{"formula": "gaseous Zr(SH)2", "case": "name: bis(sulfanyl)zirconium", "xc": "binary-encounter-Bethe (BEB) theory on G0W0 levels//ωB97X-D3(BJ)", "remark": "not checked against measurements; a ground state's spin is unsure", "total electron-impact ionization cross section at 8 eV [Å²]": 0.226, "total electron-impact ionization cross section at 10 eV [Å²]": 0.901, "total electron-impact ionization cross section at 12 eV [Å²]": 2.57, "total electron-impact ionization cross section at 15 eV [Å²]": 5.19, "total electron-impact ionization cross section at 20 eV [Å²]": 8.74, "total electron-impact ionization cross section at 30 eV [Å²]": 12.7}
{"formula": "gaseous RhH(PF3)", "case": "name: hydrido(trifluorophosphine)rhodium", "xc": "binary-encounter-Bethe (BEB) theory on G0W0 levels//ωB97X-D3(BJ)", "remark": "not checked against measurements", "total electron-impact ionization cross section at 8 eV [Å²]": 0.00690, "total electron-impact ionization cross section at 10 eV [Å²]": 0.506, "total electron-impact ionization cross section at 12 eV [Å²]": 1.36, "total electron-impact ionization cross section at 15 eV [Å²]": 2.74, "total electron-impact ionization cross section at 20 eV [Å²]": 5.14, "total electron-impact ionization cross section at 30 eV [Å²]": 8.97}
{"formula": "gaseous Mo(C6H6)2", "case": "name: bis(benzene)molybdenum", "xc": "binary-encounter-Bethe (BEB) theory on G0W0 levels//ωB97X-D3(BJ)", "remark": "not checked against measurements", "total electron-impact ionization cross section at 8 eV [Å²]": 2.48, "total electron-impact ionization cross section at 10 eV [Å²]": 4.60, "total electron-impact ionization cross section at 12 eV [Å²]": 7.30, "total electron-impact ionization cross section at 15 eV [Å²]": 12.1, "total electron-impact ionization cross section at 20 eV [Å²]": 20.0, "total electron-impact ionization cross section at 30 eV [Å²]": 30.8}
{"formula": "gaseous VMe2", "case": "name: dimethylvanadium", "xc": "binary-encounter-Bethe (BEB) theory on G0W0 levels//ωB97X-D3(BJ)", "remark": "not checked against measurements", "total electron-impact ionization cross section at 8 eV [Å²]": 0.00859, "total electron-impact ionization cross section at 10 eV [Å²]": 0.441, "total electron-impact ionization cross section at 12 eV [Å²]": 1.22, "total electron-impact ionization cross section at 15 eV [Å²]": 2.78, "total electron-impact ionization cross section at 20 eV [Å²]": 5.43, "total electron-impact ionization cross section at 30 eV [Å²]": 8.87}
{"formula": "gaseous ScH2", "case": "name: scandium dihydride", "xc": "binary-encounter-Bethe (BEB) theory on G0W0 levels//ωB97X-D3(BJ)", "remark": "not checked against measurements", "total electron-impact ionization cross section at 8 eV [Å²]": 0.173, "total electron-impact ionization cross section at 10 eV [Å²]": 0.564, "total electron-impact ionization cross section at 12 eV [Å²]": 1.47, "total electron-impact ionization cross section at 15 eV [Å²]": 2.70, "total electron-impact ionization cross section at 20 eV [Å²]": 4.11, "total electron-impact ionization cross section at 30 eV [Å²]": 5.44}
{"formula": "gaseous TiEt", "case": "name: ethyltitanium", "xc": "binary-encounter-Bethe (BEB) theory on G0W0 levels//ωB97X-D3(BJ)", "remark": "not checked against measurements", "total electron-impact ionization cross section at 8 eV [Å²]": 0.513, "total electron-impact ionization cross section at 10 eV [Å²]": 1.52, "total electron-impact ionization cross section at 12 eV [Å²]": 2.48, "total electron-impact ionization cross section at 15 eV [Å²]": 4.20, "total electron-impact ionization cross section at 20 eV [Å²]": 6.81, "total electron-impact ionization cross section at 30 eV [Å²]": 9.98}
{"formula": "gaseous Ru(EtCp)Me", "case": "name: (ethylcyclopentadienyl)(methyl)ruthenium", "xc": "binary-encounter-Bethe (BEB) theory on G0W0 levels//ωB97X-D3(BJ)", "remark": "not checked against measurements", "total electron-impact ionization cross section at 8 eV [Å²]": 0.350, "total electron-impact ionization cross section at 10 eV [Å²]": 1.68, "total electron-impact ionization cross section at 12 eV [Å²]": 3.43, "total electron-impact ionization cross section at 15 eV [Å²]": 6.98, "total electron-impact ionization cross section at 20 eV [Å²]": 13.3, "total electron-impact ionization cross section at 30 eV [Å²]": 21.9}
{"formula": "gaseous ZrI", "case": "name: zirconium monoiodide", "xc": "binary-encounter-Bethe (BEB) theory on Hartree-Fock orbitals with an ωB97M-V threshold", "remark": "not checked against measurements; a ground state's spin is unsure", "total electron-impact ionization cross section at 8 eV [Å²]": 0.910, "total electron-impact ionization cross section at 10 eV [Å²]": 2.22, "total electron-impact ionization cross section at 12 eV [Å²]": 4.17, "total electron-impact ionization cross section at 15 eV [Å²]": 6.76, "total electron-impact ionization cross section at 20 eV [Å²]": 9.58}
{"formula": "gaseous WSCl3", "case": "name: trichlorosulfidotungsten", "xc": "binary-encounter-Bethe (BEB) theory on G0W0 levels//ωB97X-D3(BJ)", "remark": "not checked against measurements", "total electron-impact ionization cross section at 8 eV [Å²]": 0.00264, "total electron-impact ionization cross section at 10 eV [Å²]": 0.194, "total electron-impact ionization cross section at 12 eV [Å²]": 0.688, "total electron-impact ionization cross section at 15 eV [Å²]": 3.19, "total electron-impact ionization cross section at 20 eV [Å²]": 7.98, "total electron-impact ionization cross section at 30 eV [Å²]": 14.0}
{"formula": "gaseous V(OMe)2", "case": "name: dimethoxovanadium", "xc": "binary-encounter-Bethe (BEB) theory on G0W0 levels//ωB97X-D3(BJ)", "remark": "not checked against measurements", "total electron-impact ionization cross section at 8 eV [Å²]": 0.0418, "total electron-impact ionization cross section at 10 eV [Å²]": 0.351, "total electron-impact ionization cross section at 12 eV [Å²]": 1.12, "total electron-impact ionization cross section at 15 eV [Å²]": 2.49, "total electron-impact ionization cross section at 20 eV [Å²]": 5.43, "total electron-impact ionization cross section at 30 eV [Å²]": 9.61}
{"formula": "gaseous Ta(NtBu)F", "case": "name: (tert-butylimido)fluorotantalum", "xc": "binary-encounter-Bethe (BEB) theory on G0W0 levels//ωB97X-D3(BJ)", "remark": "not checked against measurements; spin-contaminated", "total electron-impact ionization cross section at 8 eV [Å²]": 0.225, "total electron-impact ionization cross section at 10 eV [Å²]": 0.944, "total electron-impact ionization cross section at 12 eV [Å²]": 2.00, "total electron-impact ionization cross section at 15 eV [Å²]": 4.14, "total electron-impact ionization cross section at 20 eV [Å²]": 8.64, "total electron-impact ionization cross section at 30 eV [Å²]": 14.8}
{"formula": "gaseous Nb(SH)3", "case": "name: tris(sulfanyl)niobium", "xc": "binary-encounter-Bethe (BEB) theory on G0W0 levels//ωB97X-D3(BJ)", "remark": "not checked against measurements", "total electron-impact ionization cross section at 8 eV [Å²]": 0.000768, "total electron-impact ionization cross section at 10 eV [Å²]": 0.437, "total electron-impact ionization cross section at 12 eV [Å²]": 2.05, "total electron-impact ionization cross section at 15 eV [Å²]": 5.21, "total electron-impact ionization cross section at 20 eV [Å²]": 9.84, "total electron-impact ionization cross section at 30 eV [Å²]": 15.3}